Cs2SnGeBrCl5 [Pmmm] / PBE+D3 (remark: doubtful: the cell and its end members may not have kept one structure) / Cs<sub>2</sub>SnGeBr<sub>6</sub>–Cs<sub>2</sub>SnGeCl<sub>6</sub> mixing energy (P4/mmm endmembers as reference) -2.101 meV per atom
Cs<sub>2</sub>SnGeBr<sub>3</sub>Cl<sub>3</sub> [Pmmm] / PBE+D3 (remark: doubtful: the cell and its end members may not have kept one structure) / Cs<sub>2</sub>SnGeBr<sub>6</sub>–Cs<sub>2</sub>SnGeCl<sub>6</sub> mixing energy (P4/mmm endmembers as reference) -0.191 meV per atom